Calculated properties

| formula | symmetry | system | functional | remark | result |
|---|---|---|---|---|---|
| amorphous Si3N4 with 4.3 NH2 and 4.3 NH per nm² | - | surface N atom (bonded to 3 Si; 3.6 Å below the adsorbate-free surface's top heavy atom) beside intact adsorbed Sn(NMe2)4, coverage 0.86 per nm² | r2SCAN ΔSCF on r2SCAN+rVV10 geometries | its lab check passed, but had no case like this; one small patch, and a learned potential made the glass; the surface is metastable, as it has a lower form; partly dissociated, with a bond stretched by over 18%; a bond of the surface opens | core-level N 1s binding energy (from the vacuum level of the adsorbate-free surface, calibrated to one measured line) 401.24 eV; core-level N 1s binding-energy shift (relative to the substrate's own line) 0.22 eV; initial-state part of the N 1s shift (relative to the substrate's own line) 0.48 eV; final-state (screening) part of the N 1s shift (relative to the substrate's own line) -0.26 eV |
| the gas-phase reaction ZrCp(OiPr)3 → ZrCp(OH)(OiPr)2 + propene | - | - | transition-state theory on r2SCAN-D4//PBE0-D3(BJ) | not checked against measurements | log10 of the high-pressure rate constant in s⁻¹ (200 °C) -13.9; log10 of the high-pressure rate constant in s⁻¹ (300 °C) -9.2; log10 of the high-pressure rate constant in s⁻¹ (400 °C) -5.8 |
| Gd-substituted polar orthorhombic ZrO2 with Gd on 6.25% of cation sites and 1.56% of the O sites vacant to compensate it | - | (001) film, -3% biaxial strain, Zr30Gd2O63 SQS cell, homogeneous polarization switching with polar and spacer layers interchanged | r²SCAN | the same calculation in r2SCAN+rVV10 missed its lab check; real films switch at far lower fields | intrinsic coercive field from the path's steepest slope (forward) 8.3 MV/cm; intrinsic coercive field from the path's steepest slope (backward) 5.2 MV/cm |
| freestanding nanosheet of polar Pmn2_1-phase HfO2 with (101) faces and 6 cation layers | - | indexed on a 3.4 × 5.1 × 3.8 Å cell, 1×2 cell, with 1 × (O²⁻ added on the positive face and O²⁻ taken off on the negative face) per 52 Å² cell | r2SCAN+rVV10 | not checked against measurements; it may have no barrier to the lower form; only metastable; the k-mesh can miss a band edge | ionisation energy (polarization's positive face) 7.84 eV; ionisation energy (polarization's negative face) 7.27 eV; electron affinity (polarization's positive face) 4.20 eV; electron affinity (polarization's negative face) 3.63 eV; computed band gap (counting any surface states) 3.64 eV |
| amorphous In-Ga-Zn-O (In:Ga:Zn = 2:1:2) | - | O atom (neighbours Zn at 1.97 Å (which has 3 O), Zn at 2.00 Å (4 O), Zn at 2.00 Å (5 O), In at 2.29 Å (5 O); 2.99 Å from the defect) at an O vacancy holding one H (charge +1; as H on metal; the missing O was bonded to 1 In, 1 Ga and 1 Zn; nearest metals Ga at 1.8 Å, Zn at 1.9 Å, In at 2.2 Å, In at 3.5 Å and Ga at 3.5 Å) | r²SCAN | such values missed their lab check; a learned potential made the glass | quadrupole coupling C_Q of ¹⁷O -3.37 MHz; field-gradient asymmetry η 0.63 |
| amorphous In-Ga-Zn-O (In:Ga:Zn = 1:2:1) | - | O atom (bonded to 2 In and 1 Ga; 3.04 Å from the defect) at interstitial H (charge +1; as a hydroxyl; nearest metals Zn at 2.4 Å, Ga at 2.4 Å, In at 2.4 Å, Ga at 2.8 Å and In at 2.8 Å) | r²SCAN | such values missed their lab check; a learned potential made the glass | quadrupole coupling C_Q of ¹⁷O 4.95 MHz; field-gradient asymmetry η 0.66 |
| Si(100) (2×1) reconstructed surface with every dimer atom capped by one H | - | reaction AsH3 → AsH2* + H* (opening one of the surface's Si-Si bonds), supercell area 1.18 nm², p_gas = 10 Pa | transition-state theory on ωB97M-V//r2SCAN+rVV10 | r2SCAN+rVV10 missed its lab check on sticking probabilities | Arrhenius activation energy of the reaction from the adsorbed state (250 °C) 1.96 eV; log10 of the rate constant of the reaction from the adsorbed state in s⁻¹ (250 °C) -7.2; log10 of the reverse rate constant in s⁻¹ (250 °C) -8.8; log10 of the reaction probability per collision (250 °C) -20.1 |
| amorphous SiO2 after drying, with exposed, strained Si and a free OH coverage of 1.4 per nm² | - | reaction aniline → NHPh* + H* (by N-H scission, opening one of the surface's Si-O bonds), supercell area of 1.45 nm² | r2SCAN+rVV10 | one patch of a glass that a learned potential made; the slab has a lower form | H-O distance at the transition state (a bond that the reaction forms) 1.49 Å; N-Si distance at the transition state (a bond that the reaction forms) 1.84 Å; N-H distance at the transition state (a bond that the reaction breaks) 1.10 Å; O-Si distance at the transition state (a bond that the reaction breaks) 2.35 Å; lower bound on the transition state's imaginary frequency 225 cm-1; zero-point correction to the transition-state energy (relative to the separated reactants) 0.02 eV |
| TiF3 + CH3F abstraction channel of the gas-phase TiF4 + CH3 reaction | - | - | ωB97X-D3(BJ) | - | activation entropy at 298 K and 1 bar (from separated reactants, doublet path) -112.7 J/(mol K); zero-point contribution to the activation enthalpy (from separated reactants, doublet path) 10.8 kJ/mol |
| amorphous In-Ga-Zn-O (In:Ga:Zn = 1:1:2) | - | O atom (bonded to 1 In and 2 Ga; 3.38 Å from the defect) at interstitial H (charge +1; as a hydroxyl; nearest metals Ga at 2.3 Å, Zn at 2.4 Å, Ga at 2.7 Å, Zn at 2.9 Å and Ga at 3.6 Å) | r²SCAN | such values missed their lab check; a learned potential made the glass | quadrupole coupling C_Q of ¹⁷O 5.85 MHz; field-gradient asymmetry η 0.14 |
| an O vacancy near the interface of amorphous HfO2 on amorphous InGa3Zn2O8 | - | 0.7 Å into the amorphous InGa3Zn2O8 from interface 1 | r²SCAN | one site in one model; one charge is only metastable; a nearby site is lower; a lower state of another sort isn't counted; includes a wider rearrangement of the stack; a lower structure may be missing; the same calculation in HSE06 missed its lab check | transition level above valence band of amorphous InGa3Zn2O8 (+2/+1) 2.78 eV |
| an isolated pair of neutral Sr and Zr atoms | - | lowest electronic state found, relative to the separate atoms | scalar-relativistic r2SCAN | not checked against measurements | interaction energy (0.7 Å apart) 754.2 eV; interaction energy (0.8 Å apart) 478.3 eV; interaction energy (0.9 Å apart) 310.9 eV; interaction energy (1 Å apart) 204.2 eV |
| amorphous indium-gallium oxide (1:1 In:Ga) | - | Ga atom (bonded to 4 O; 3.08 Å from the defect) at an O vacancy (charge 0; the missing O was bonded to 1 In and 2 Ga; nearest metals Ga at 1.6 Å, In at 2.2 Å, Ga at 3.1 Å, Ga at 3.7 Å and In at 3.8 Å) | LAK on r2SCAN geometries | such values missed their lab check; a learned potential made the glass | quadrupole coupling C_Q of ⁷¹Ga 27.5 MHz |
| gaseous NbO(OMe)3⁺ | - | doublet, cation of: trimethoxooxoniobium | ωB97X-D3(BJ) | - | lowest Hirshfeld spin population on one methoxo ligand 0.01; highest Hirshfeld spin population on one methoxo ligand 0.08 |
| reaction 7/4 CoSi2(s) + SiH3N(CH3)2(g) → 1/4 Si3N4(s) + 7/4 CoSi(s) + 2 SiC(s) + 9/2 H2(g) | - | - | optB88-vdW//rev-vdW-DF2 | not checked against measurements | electronic reaction energy -1.97 eV; reaction free energy with each gas at 1 bar (200 °C) -4.19 eV; reaction free energy with each gas at 1 bar (300 °C) -4.51 eV; reaction free energy with each gas at 1 bar (400 °C) -4.83 eV |
| amorphous InGaZnO4 of low density (5.53 g/cm³) | - | O atom (bonded to 3 In and 1 Zn; 3.64 Å from the defect) at an O vacancy holding one H (charge +1; as H on metal; the missing O was bonded to 3 In and 1 Zn; nearest metals In at 1.8 Å, In at 2.5 Å, In at 2.8 Å, In at 2.9 Å and Zn at 3.0 Å) | HSE06 on r2SCAN geometries | such values missed their lab check; a learned potential made the glass | quadrupole coupling C_Q of ¹⁷O 2.59 MHz |
| clean Mo(110) | - | reaction NMe2* → NMe* + CH3* (ligand's decomposition on a metal; following HNMe2 → NMe2* + H), surface supercell of 1.12 nm² | rev-vdW-DF2//r2SCAN+rVV10 | - | activation barrier 1.31 eV; reverse barrier 2.65 eV |
| dissociation step *CH2C(O)CHCO → *CH2C(CH)O + *CO on the (111) facet of Rh | - | - | optB88-vdW//rev-vdW-DF2 | not checked against measurements | reaction energy (each species adsorbed separately) -0.23 eV |
| dipolar dissociation (DD) channel e⁻ + PtS2 → S⁻ + [PtS]⁺ + e⁻ (gas phase) | - | - | PBE0-D3(BJ)//ωB97X-D3(BJ) | not checked against measurements | thermochemical threshold energy at 0 K 10.60 eV |
| Al-substituted polar orthorhombic Hf0.5Zr0.5O2 with Al on 6.25% of cation sites and 1.56% of the O sites vacant to compensate it | - | (111) growth plane, +1% biaxial strain, disorder represented by a single quasi-random Hf15Zr15Al2O63 supercell | r2SCAN+rVV10 | not checked against measurements | lattice constant a 5.269 Å; lattice constant b 5.033 Å; lattice constant c 5.060 Å |
| InF3 (01-12) | - | reaction In* + 3 F* + HNMe2(g) → In vacancy + InF2(NMe2)(g) + HF(g) at a top In atom (originally bonded to 6 F), cell area 1.17 nm² | rev-vdW-DF2//r2SCAN+rVV10 | r2SCAN+rVV10 missed its lab check on which materials etch | overall reaction energy per atom removed 4.60 eV |
| InP | F-43m | ordered Sc-for-In substitution (1 per 8 In sites), cell formula In7ScP8, SG F-43m, charge 0, tensile axis [111], other σij = 0 | RPBE | not checked against measurements; earlier instabilities weren't tested | ideal tensile strength (first peak of the true stress) 9.12 GPa; engineering tensile strain at the peak stress 15 %; change in the ideal tensile strength from the pure host's -1.9 % |
| Ta((CH3)3CN)(NH) adsorbed on N-terminated ε-TaN(10-11) | - | - | rev-vdW-DF2 | - | net Bader charge on the adsorbate -0.48 e; work function change on adsorption (one adsorbate per 1.12 nm²) -0.71 eV; highest harmonic wavenumber of the adsorbate 3418 cm-1 |
| NiSi(111), Ni/Si-terminated: cyclo[C(CH2CH3)(SiCl)CHCHCHCH]* → cyclo[C(CH2CH3)(Si)CHCHCHCH]* + Cl* | - | - | r2SCAN+rVV10//rev-vdW-DF2 | the same calculation in rev-vdW-DF2 missed its lab check; the surface itself rearranges; the barrier may be too low, as DFT didn't follow the whole path | activation barrier from the adsorbed reactant 0.51 eV |
| the gas-phase dissociation InEt(hmds) → InEt + hmds | - | hmds: bis(trimethylsilyl)amido | PBE0-D3(BJ)//ωB97X-D3(BJ) | not checked against measurements | bond dissociation energy at 0 K 2.08 eV |
| amorphous In-Ga-Zn-O (In:Ga:Zn = 10:1:1) | - | O atom (neighbours Ga at 1.87 Å (which has 4 O), In at 2.11 Å (4 O), In at 2.15 Å (5 O); 2.5 Å from the defect) at an O vacancy (charge 0; the missing O was bonded to 3 In; nearest metals In at 1.8 Å, In at 2.3 Å, In at 2.3 Å, In at 3.1 Å and In at 3.6 Å), 1 eV broadening applied, energy calibrant: measured ZnO peak | LAK with a full core hole on r2SCAN geometries | such values missed their lab check; a learned potential made the glass; it may ionize in a larger cell | onset of the O K-edge absorption (where the cross-section reaches 0.25 Mb) 531.39 eV; centroid of the O K-edge absorption (over 528 to 548 eV) 538.32 eV; peak energy of the O K-edge absorption (1st of 3 peaks) 534.2 eV; peak energy of the O K-edge absorption (2nd of 3 peaks) 536.8 eV; peak energy of the O K-edge absorption (3rd of 3 peaks) 545.6 eV |
| gaseous MoF3⁺ | - | triplet, cation of: molybdenum trifluoride | r2SCAN-D4//ωB97X-D3(BJ) | the singlet is spin-contaminated, so the true gap is probably about twice this | electronic energy of the singlet relative to the triplet 0.26 eV |
| amorphous In-Ga-Zn-O (In:Ga:Zn = 2:1:1) | - | O atom (of a hydroxyl; neighbours In at 2.24 Å (which has 5 O), In at 2.29 Å (6 O), In at 2.31 Å (5 O); H at 0.986 Å; 0.99 Å from the defect) at an O vacancy holding two H (charge +2; as one H on metal and a hydroxyl; the missing O was bonded to 1 In, 1 Ga and 1 Zn; nearest metals Ga at 1.8 Å, Zn at 2.1 Å, In at 2.1 Å, Ga at 3.0 Å and Zn at 3.6 Å) | r²SCAN | such values missed their lab check; a learned potential made the glass; includes a lasting rearrangement of the glass | quadrupole coupling C_Q of ¹⁷O -4.65 MHz; field-gradient asymmetry η 0.52 |
| an isolated pair of neutral Ni and Pt atoms | - | lowest electronic state found, relative to the separate atoms | scalar-relativistic CCSD(T) | not checked against measurements; lacks spin-orbit coupling, which matters here | interaction energy (1 Å apart) 154.8 eV; interaction energy (1.1 Å apart) 94.82 eV; interaction energy (1.2 Å apart) 58.21 eV; interaction energy (1.3 Å apart) 35.52 eV; interaction energy (1.4 Å apart) 21.23 eV; interaction energy (1.6 Å apart) 6.152 eV |
| 4H-SiC | P63mc | P on Si's site next to a vacancy of C, 4H polytype, charge 0, spin 1/2, on the quasi-cubic site of C and the quasi-cubic site of Si, about Cs symmetry, nucleus: Si with 3 C at 1.89 Å, with the most spin | HSE | the isotropic part lacks core polarization | principal ²⁹Si hyperfine value (smallest in size) -397 MHz; principal ²⁹Si hyperfine value (middle in size) -398 MHz; principal ²⁹Si hyperfine value (largest in size) -546 MHz |
| bare (10-10) face of GaN | - | C atom (in C2H6N; bonded to 3 H and N; one of 2 alike) of the adsorbed product of the step SiMe3(NMe2) → SiMe3* + NMe2*, surface coverage 1.01 nm⁻² | r2SCAN+rVV10 | the product may have lower forms | bond length C-H 1.10 Å; bond length C-N 1.45 Å; height above the adsorbate-free surface's top heavy atom 2.4 Å |
| Rh atom dissolved interstitially in amorphous W36Si14N50 | - | initially placed in the largest voids and relaxed, averaged over sites | PBEsol on r2SCAN geometries | the same calculation in r2SCAN missed its lab check; a learned potential made the glass; the glass settled further at some sites; single hops understate the barrier to diffusion | barrier of the easiest single hop 1.02 eV; solution energy at the easiest hop's saddle (against bulk Rh) 1.35 eV |